Calculated properties

[band alignment (HSE06, as a correction to r2SCAN+rVV10)] monoclinic ordered Ge0.0625Si0.9375C in Pm, (010)-oriented surface: HSE06 driving force for photocatalytic H₂ evolution at pH 7 = 0.80 eV, E(O₂/H₂O) − E_V (HSE06, pH 7) = 0.95 eV, min(HER margin, OER margin) at pH = 7 (HSE06, most stable surface) = 0.80 eV
[band alignment (HSE06, as a correction to r2SCAN+rVV10)] Mg4CdTe5 in Cm, (010) surface, against: water: HSE06 driving force for photocatalytic H₂ evolution at pH 7 = 0.89 eV, E(O₂/H₂O) − E_V (HSE06, pH 7) = 0.94 eV, min(HER margin, OER margin) at pH = 7 (HSE06, most stable surface) = 0.89 eV
[band alignment (HSE06, as a correction to r2SCAN+rVV10)] triclinic WBS4 in P1, (001)-oriented surface: HSE06 driving force for photocatalytic H₂ evolution at pH 7 = 0.34 eV, E(O₂/H₂O) − E_V (HSE06, pH 7) = 0.27 eV, min(HER margin, OER margin) at pH = 7 (HSE06, most stable surface) = 0.27 eV
[band alignment (HSE06, as a correction to r2SCAN+rVV10)] tetragonal NaAgAl2Se4 in I-4, (101)-oriented surface, against: water (remark: from the mean of two faces 1.0 eV apart): HSE06 driving force for photocatalytic H₂ evolution at pH 7 = 0.73 eV, E(O₂/H₂O) − E_V (HSE06, pH 7) = 0.89 eV, min(HER margin, OER margin) at pH = 7 (HSE06, most stable surface) = 0.73 eV
[band alignment (HSE06, as a correction to r2SCAN+rVV10)] GeSi17C18 in Pm, (010) surface: HSE06 driving force for photocatalytic H₂ evolution at pH 7 = 0.85 eV, E(O₂/H₂O) − E_V (HSE06, pH 7) = 1.03 eV, min(HER margin, OER margin) at pH = 7 (HSE06, most stable surface) = 0.85 eV
[band alignment (HSE06, as a correction to r2SCAN+rVV10)] KInSe2 in C2/c, (001) surface, atoms: as cut, against: water: HSE06 driving force for photocatalytic H₂ evolution at pH 7 = 0.83 eV, E(O₂/H₂O) − E_V (HSE06, pH 7) = 0.48 eV, HSE06 minimum band-edge margin for overall water splitting at neutral pH = 0.48 eV
[band alignment (HSE06, as a correction to r2SCAN+rVV10)] triclinic CaMg3Cd4Ge8N16 in P1, (100)-oriented surface, against: water (remark: from the mean of two faces 0.7 eV apart): HSE06 driving force for photocatalytic H₂ evolution at pH 7 = 1.02 eV, E(O₂/H₂O) − E_V (HSE06, pH 7) = 0.81 eV, min(HER margin, OER margin) at pH = 7 (HSE06, most stable surface) = 0.81 eV
[band alignment (HSE06, as a correction to r2SCAN+rVV10)] triclinic N2H8ThW6S20Br14 in P-1, (-111)-oriented surface (remark: about 0.7 eV less on a face of like energy): HSE06 driving force for photocatalytic H₂ evolution at pH 7 = 1.16 eV